DFT results

compound; symmetry; case; observed; method; remark; result
tetragonal Cu2GaAlTe4; I-4; -; -; MS-B86bl; -; directionally averaged hole effective mass (harmonic mean) 0.200 mₑ
cubic Pt6GaSb; Fm-3m; -; -; r²SCAN; -; average volume per atom 16 Å³/atom
rhombohedral SrCa3Pt6Zn2; R3m; -; -; GGA-PBEsol; -; computed bandgap 0.0 eV
monoclinic Cd2Sn2AsP3; C2; -; -; HSE06; -; "density 4.996 g/cm^3; mean NN distance 2.546 Å; a 13.12 Å; lattice parameter b 5.971 Å; lattice constant c 6.000 Å; β (conventional cell) 117.0 °"
monoclinic Li2CaBr4; C2/m; -; -; HSE06; -; computed minimum direct band gap 5.759 eV
monoclinic ZnCd3SSe2Te; Cm; -; -; r²SCAN; without LO-TO splitting; highest-frequency Γ mode without LO–TO splitting 265 cm^-1
monoclinic Y4ZrNbZn6; C2/m; -; -; vdW-DF-cx; -; average volume per atom 20 Å³/atom
fcc strontium; -; -; bulk modulus 11.61 GPa (fcc, 298 K, annealed); r²SCAN; -; bulk elastic modulus 12 GPa
monoclinic VSn2Se4Te2; C2/m; on the lattice of VPt2Se4Te2; -; r2SCAN+rVV10; without LO-TO splitting; highest-frequency Γ mode without LO–TO splitting 265 cm^-1
orthorhombic W2CSi; Pmc21; -; -; PET-MAD-S 1.6 (machine-learned potential); -; wavenumber of the lowest-lying optical phonon at the Brillouin zone centre (negative if imaginary) 46.26 cm^-1
hexagonal NbTe (niobium monotelluride); P-6m2; -; -; optB88-vdW; -; formation enthalpy 0.0 eV/atom
tetragonal Sr2SnAgN; P4/mmm; -; -; HSE06; without LO-TO splitting; highest-frequency Γ mode without LO–TO splitting 334 cm^-1
monoclinic CuSn2GaO4; C2/m; +2% uniaxial strain along [001]; -; r²SCAN; -; average volume per atom 14 Å³/atom
hexagonal Ti4AgSiN2; P-6m2; -; -; GGA-PBEsol; -; ρ(300 K) 28 μΩ-cm
YSc2InN4; Pmm2; +2% biaxial strain in the (010) plane; -; r²SCAN; -; "longest center-to-vertex distance in the Sc coordination polyhedron 2.337 Å; strain along the (010) plane normal -1.325 %"
monoclinic Rb2KTlCl4; P2/m; -; -; HSE06; -; computed bandgap 5.1 eV